LaFeF$_6$ (#225); PET-OMat-S (machine-learned potential); bulk modulus: 74 GPa
BaAgInSn$_2$ (#44); DFT-PBEsol; electron-phonon resistivity at 300 K: 29.7 micro-ohm cm
LaZrSbO$_6$ (#149); DFT-PBEsol (remark: doubtful); hole effective mass (harmonic mean over directions): 2.128 mₑ
ordered MgSe$_{0.75}$Te$_{0.25}$ (#8), +1% uniaxial strain parallel to [010]; DFT-PBEsol (remark: without LO-TO splitting); highest phonon wavenumber at q = 0 (without LO–TO splitting): 301 cm⁻¹
Y$_3$Cu (#123); DFT-PBEsol; volume: 25.7 A^3/atom
CaLaZnTaO$_6$ (#8); SG4; average ε$_∞$: 4.896; directionally averaged long-wavelength refractive index: 2.213
B5P3AsSb (R3m); r²SCAN+rVV10; volume: 13.2 A^3/atom
MgCd$_2$S$_2$Te (#156), (0001) in-plane biaxial strain of +4.5%; hybrid DFT (HSE06); a-axis length: 4.457 angstrom; unit-cell parameter c: 10.20 angstrom; volumetric mass density: 4.170 g cm⁻³; mean NN distance: 2.608 angstrom; minimum first-shell coordination distance d$_{min}$ of Te: 2.790 angstrom; longest Te–neighbour distance in the first coordination sphere: 2.799 angstrom
KHS (P21/m); DFT-PBEsol; lowest zone-center optical phonon frequency (negative if imaginary): 47.42 cm⁻¹; average ε$_∞$: 2.975; directionally averaged long-wavelength refractive index: 1.725
Ni5PdB6 (Cm); DFT-PBEsol; Debye temperature (elastic): 517.3 K
β-MoGe2 (I4/mmm), -2.4% uniaxial strain along [100]; hybrid DFT (HSE06) (remark: without LO-TO splitting); highest phonon wavenumber at q = 0 (without LO–TO splitting): 279 cm⁻¹
HfTiGe2C4 (P3m1); DFT-PBEsol; Hill-averaged shear modulus G$_H$: 50.95 GPa; isotropic Young's modulus in the Voigt–Reuss–Hill (VRH) scheme: 138.4 GPa; elastic stiffness c11: 288.4 GPa; elastic stiffness c12: 103.2 GPa; elastic stiffness c13: 88.31 GPa